Simulation summary

| Formula | System | Functional | Remark | Defect–wall interaction energy, with attraction counted as positive [eV] | Magnitude of the defect energy difference between the two domains [eV] |
|---|---|---|---|---|---|
| O vacancy at the 180° domain boundary on the (100) plane in polar Pca2₁ ZrO$_2$ | with the tetragonal pattern reversed and the polar layers in register, charge 0, defect at (0.25, 0.25, 0.25) of the non-polar parent's cell, 4-fold O site, one defect per 51 Å² of wall | r2SCAN on r2SCAN+rVV10 geometries | not checked against measurements | 0.113 | 0.005 |